We ran a dielectric-dependent hybrid + SOC on β-Ga2O3/β-Al0.75In0.5Ga0.75O3 on β-Al0.75In0.5Ga0.75O3(−201) and found that its conduction band discontinuity ΔE<sub>c</sub> (positive if higher in β-Al<sub>0.75</sub>In<sub>0.5</sub>Ga<sub>0.75</sub>O<sub>3</sub>) is 0.372 eV, its calculated bandgap of β-Ga<sub>2</sub>O<sub>3</sub> is 4.779 eV and its calculated bandgap of β-Al<sub>0.75</sub>In<sub>0.5</sub>Ga<sub>0.75</sub>O<sub>3</sub> is 4.957 eV.